Computed values

Al3PAsSb (space group P3m1) by PBEsol0 => calculated minimum direct band gap 1.749 eV